First-principles data

LaVZn2 in #123, lattice fixed to that of LaMnZn2 by DFT-PBE (remark: doubtful) => average DOS within approximately ±0.2 eV of the Fermi level 1.053 states/eV per atom